CHNC(CH3)NC* + O* → CNC(CH3)NC* + OH* step on the (10-15) surface of Ru
functional: harmonic transition-state theory on rev-vdW-DF2
remark: this method missed its lab check on barriers
log10 k_fwd (s⁻¹ per site, unit coverages) at 200 °C: -1.6
log10 k_fwd (s⁻¹ per site, unit coverages) at 300 °C: 1.2
log10 k_fwd (s⁻¹ per site, unit coverages) at 400 °C: 3.1
log₁₀(k_−1/s⁻¹), reverse step, per site with θ = 1 for each reacting adsorbate, T = 300 °C: -0.5